Computed values

the reactant complex of the gas-phase oxidative addition Ir(acac)(CO) + SiH2Cl2 → IrH(SiHCl2)(acac)(CO), singlet; acac: acetylacetonate / ωB97M-V//ωB97X-D3(BJ) (remark: not checked against measurements) / enthalpy relative to the separated reactants at 298 K -99.8 kJ/mol
rutile SnO<sub>2</sub> (P4<sub>2</sub>/mnm, No. 136), interstitial hydrogen / DFT-r2SCAN / nearest-neighbour H–O distance, charge state +1 1.00 angstrom
a-InGaZnO<sub>4</sub> (cooling rate 270 K/ps), O atom (bonded to 2 In, 1 Ga and 1 Zn at 1.86 to 2.30 Å), non-defective cell, melt-quench realization 1 / DFT-r2SCAN (remark: such values missed their lab check; a learned potential made the glass) / ¹⁷O NMR quadrupolar coupling parameter C_Q -2.09 MHz / EFG asymmetry parameter η 0.68
clean ruthenium (0001) surface, inhibitor layer of 2,2,6,6-tetramethyl-3,5-heptanedione (enol) (bound by Hthd → C11H19O2* + ½ H2), surface cell area 1.57 nm², 0.6 molecules nm⁻² / r2SCAN+rVV10 / fraction of the surface shadowed by the molecules' van der Waals spheres 0.37 / widest opening diameter 7.2 angstrom / mean h<sub>top</sub> of the molecules, measured from the surface 5.2 angstrom
Pca2₁ Hf<sub>0.5</sub>Zr<sub>0.5</sub>O<sub>2</sub> with 12.5% Ce on the cation sites, no applied stress, one SQS realization with cell contents Hf<sub>14</sub>Zr<sub>14</sub>Ce<sub>4</sub>O<sub>64</sub> / r2SCAN+rVV10 / average low-frequency dielectric constant at constant strain 25.5 / ε<sub>11</sub>^S (static, a = long axis) 22.0 / ε<sub>b</sub> at fixed strain (static) 26.8 / static relative permittivity ε<sub>r</sub> along the polar c-axis at constant strain 27.7
ionizing electron–AuCl(PF<sub>3</sub>) collision in the gas phase that yields the AuCl cation, a neutral PF<sub>3</sub> fragment and 2 free electrons / PBE0-D3(BJ)//ωB97X-D3(BJ) (remark: not checked against measurements) / thermochemical onset at 0 K 12.67 eV
TaN (P-6m2), free-standing 0.72 nm thick (0001) film, 5 atomic layers, both faces Ta-terminated, with 6.7 N atoms/nm² adsorbed in an ordered layer on the top face, 300 K, current along [1-100] / PBEsol + non-self-consistent spin-orbit coupling on rescaled r2SCAN geometries (remark: not checked against measurements) / ballistic electrical conductance per unit width with a rigid -0.2 eV shift of the Fermi level 7.62 G₀/nm / ballistic electrical conductance per unit width with a rigid -0.1 eV shift of the Fermi level 7.24 G₀/nm / ballistic electrical conductance per unit width with a rigid +0.1 eV shift of the Fermi level 6.27 G₀/nm / ballistic electrical conductance per unit width with a rigid +0.2 eV shift of the Fermi level 6.10 G₀/nm
intermetallic Ir<sub>3</sub>Sn<sub>7</sub> (Im-3m, No. 229), cell and coordinates from the r²SCAN meta-GGA / LAK (remark: its Fermi surface is small, so slight doping could change this greatly) / product of bulk resistivity and electron mean free path, ρ₀λ, for constant mean free path 507 ×10⁻¹⁶ Ω m²
intermetallic MgRuSn<sub>4</sub> (I4/mcm, No. 140), cell and coordinates from the r²SCAN meta-GGA / r2SCAN + spin-orbit coupling / Fermi velocity averaged over the Fermi surface 5.66 ×10⁵ m/s
aqueous cleavage of the Si-N bond of Si(NH2)2F-NHSiH3 (a cluster model of silicon nitride) by water (helped by NH4⁺), 3 additional explicit H₂O, etchant at 1 mol L⁻¹, associative reaction path / ωB97M-V/C-PCM//B3LYP-D4 (remark: this method missed its lab check; ωB97M-V's Si-N barriers are far below those from measured etch rates) / Gibbs free energy of activation ΔG‡ at 25 °C for the greatest climb from the reactants or any previously reached minimum 53.4 kJ/mol / log10(k<sub>Eyring</sub>/s⁻¹) per bond at 25 °C with 1 mol/L etchant 3.4
amorphous C<sub>96</sub>H<sub>54</sub> (a-C:H, [H] = 36 at.%), one CO2 molecule / PBE0-D3(BJ) on r2SCAN+rVV10 geometries (remark: not checked against measurements; the glass is a bond-switching model; for the intact gas, which may also react with the glass) / solution energy E<sub>sol</sub> at the lowest-energy site (gas-phase reference, negative = bound, median over 5 simulation cells) -0.37 eV
amorphous MoO3 with 4.1 OH per nm² (a model of molybdenum's native oxide), reaction [C6H6N]* + MoCl5 → Cl* + [C6H6N]MoCl4 at a full inhibitor layer of aniline (bound by aniline + OH* → C6H6N* + H2O; 2.7 per nm²), 1.46 nm² cell / optB88-vdW//r2SCAN+rVV10 (remark: not checked against measurements; a structure isn't fully relaxed; one patch of a glass that a learned potential made) / reaction energy from the separated reactants to the separated products 0.39 eV
clean Si(001)-2×1 with one As atom at the nearest top-layer site of the same type, not bonded to the site, reaction SiH2Cl2(g) → SiHCl2* + H* (dissociative adsorption) at the two atoms of one dimer (bare Si and bare Si), 2.36 nm² supercell / transition-state theory on r2SCAN+rVV10 (remark: this method missed its lab check on barriers) / log10[k(800 °C)/s⁻¹], starting from the adsorbed state 11.3 / log10[k(1000 °C)/s⁻¹], starting from the adsorbed state 11.4
O<sub>3</sub>/Rh(111), clean surface, 1.01 intact molecules per nm² / rev-vdW-DF2 (remark: the same calculation in r2SCAN+rVV10 missed its lab check; at best metastable, as a reacted form is lower in r2SCAN+rVV10) / adsorption energy E<sub>ads</sub> (negative = exothermic) -2.73 eV
amorphous In-Ga-Zn oxide (In:Ga:Zn = 2:1:2), O atom (bonded to 3 In and 1 Zn; 3.09 Å from the defect) at an O vacancy holding one H (charge +1; as H on metal; the missing O was bonded to 3 In and 1 Ga; nearest metals Ga at 1.9 Å, In at 2.2 Å, In at 2.4 Å, In at 2.5 Å and Ga at 3.4 Å) / DFT-r2SCAN (remark: not checked against measurements; a learned potential made the glass; without the cell's charged background, about 0.2 eV higher per unit of positive charge; with the core hole its sign may differ) / initial-state O 1s core-level binding energy shift relative to the O average in the defect-free film 0.23 eV / initial-state O 1s core-level shift (CLS) from the same atom's binding energy in the pristine structure 0.12 eV
gaseous GaMeBr, name: bromo(methyl)gallium / B2GP-PLYP-D3(BJ)//ωB97X-D3(BJ) (remark: not checked against measurements) / IE_v 7.91 eV / adiabatic ionisation potential (AIP) 6.82 eV / electron affinity (vertical) 1.40 eV / AEA 1.92 eV / first VDE of the corresponding monoanion 2.32 eV
clean m-HfO<sub>2</sub>(001), intact adsorbed EtSH, adsorption density 0.95 nm⁻² / r2SCAN on r2SCAN+rVV10 geometries (remark: the surface is metastable, as it has a lower form; at best metastable, as a reacted form is lower) / ΔE<sub>vac</sub> relative to the adsorbate-free surface -0.71 eV
O-vacancy defect with NH added, near the a-HfO<sub>2</sub>/a-In<sub>2</sub>O<sub>3</sub> heterointerface, distance from interface 1 into the amorphous HfO<sub>2</sub>: 1.0 Å / DFT-HSE06 (remark: one site in one model; the passivant doesn't stay bonded at the defect; its depth differs with its charge; this method missed its lab check) / +4/+3 trap level above the valence band edge of amorphous In<sub>2</sub>O<sub>3</sub> 1.30 eV / +3/+1 trap level above the valence band edge of amorphous In<sub>2</sub>O<sub>3</sub> 1.54 eV
gas-phase dissociative electron attachment e⁻ + ZrCl(OMe) → ZrCl⁻ + OCH3 / CCSD(T)//ωB97X-D3(BJ) (remark: not checked against measurements; a ground state's spin is unsure) / thermochemical onset at 0 K 4.15 eV
I transfer from adsorbed SiClI<sub>2</sub> to the Si/Ti-terminated C54-TiSi<sub>2</sub>(131) surface (unit cell with a < b < c) to give SiClI* and I* / rev-vdW-DF2 (remark: this method missed its lab check) / activation energy from the adsorbed reactant 0.03 eV
F⁻-mediated splitting of Ge(OH)<sub>3</sub>-SnH<sub>3</sub> (GeSn model cluster) at its Ge–Sn bond under aqueous conditions, 3 additional explicit H₂O, etchant at 1 mol L⁻¹, associative reaction path / ωB97M-V/SMD//B3LYP-D4 (remark: this method missed its lab check; the change with temperature is unreliable) / Gibbs free energy of activation ΔG‡ at 80 °C for the greatest climb from the reactants or any previously reached minimum 120.8 kJ/mol / log10(k<sub>Eyring</sub>/s⁻¹) per bond at 80 °C with 1 mol/L etchant -5.0
hydroxylated β-Ga<sub>2</sub>O<sub>3</sub>(010) with 5.8 terminal and 5.8 bridging OH/nm², reaction O-H* + Sn(tBu)(NMe2)3 → O-Sn(tBu)(NMe2)2* + HNMe2 (first ligand exchange), 1.37 nm² supercell / HSE06-D3(BJ)//r2SCAN+rVV10 (remark: r2SCAN+rVV10 missed its lab check on barriers; other bonds change too) / activation barrier relative to the adsorbed state 0.17 eV / relative energy of the transition state (zero = separated reactants) -1.23 eV / reverse activation energy from the adsorbed products 0.09 eV
β-Si<sub>3</sub>N<sub>4</sub>(0001) surface terminated with 6.0 NH<sub>2</sub> and 6.0 NH per nm², gain peak (mostly the Si-H stretch of SiH3 bonded to N; the lower in wavenumber of 2 such) in the infrared difference spectrum (after less before, reacting groups only, field normal to the surface, 20 cm-1 line width) of the step N-H* + SiH3(NiPr2) → N-SiH3* + HNiPr2, 1.5 nm² surface cell / r2SCAN+rVV10 (remark: not checked against measurements; the product may have lower forms) / IR intensity increase ΔI per cell, as one line of the same peak height 8.6 km/mol
reaction CO2* → CO* + O* on Al/Ni-terminated NiAl(110) precovered with 4.3 CO per nm², supercell area of 0.94 nm² / harmonic transition-state theory on optB88-vdW//rev-vdW-DF2 (remark: the same calculation in rev-vdW-DF2 missed its lab check on clean surfaces' barriers; the saddle is mainly another motion than the bond's breaking) / log10 of the forward rate constant in s⁻¹ at 200 °C 7.8 / log10 of the forward rate constant in s⁻¹ at 300 °C 8.7 / log10 of the forward rate constant in s⁻¹ at 400 °C 9.3 / common logarithm of the rate constant of the back reaction in s⁻¹ per site, at 300 °C and unit coverages -0.8